Crystal & Space group & Theory & Modulus of rigidity [GPa] & Young modulus [GPa] \\
\hline
rhombohedral Cd3IrO6 & R-3 & DFT (r2SCAN) & 36 & 99 \\
Co4Pd12S7 & I-43m & DFT (r2SCAN) & 40 & 109 \\
hexagonal NaHgP & P63/mmc & DFT (r2SCAN) & 18 & 47 \\
Li4Hf2TiS6 & P21/m & DFT (r2SCAN) & 42 & 103 \\
TiTaMn2 & Fm-3m & DFT (r2SCAN) & 85 & 224 \\
monoclinic LiV8O12 & Cc & r2SCAN+U & 61 & 163 \\
rhombohedral Cr2S3 & R-3 & DFT (r2SCAN) & 56 & 133 \\
Ca2AlOsO6 & P21/c & DFT (r2SCAN) & 102 & 261 \\